F/Mo(110) with 4.8 F atoms nm⁻² adsorbed on the originally clean surface, 0.84 nm² cell | r2SCAN+rVV10 (remark: this method missed its lab check on level shifts) | surface work function: 4.72 eV | change in work function from the unmodified surface: 0.06 eV
layer of Cl adatoms on the Si-terminated (110) surface of Mo₃Si, 1.35 nm² cell | rev-vdW-DF2 | work function at a coverage of 0.7 per nm²: 4.84 eV | average QTAIM (Bader) charge per adsorbate at 0.7 nm⁻²: -0.67 e | work function at a coverage of 3.0 per nm²: 5.03 eV | average QTAIM (Bader) charge per adsorbate at 3.0 nm⁻²: -0.66 e | work function at a coverage of 4.4 per nm²: 5.11 eV | average QTAIM (Bader) charge per adsorbate at 4.4 nm⁻²: -0.65 e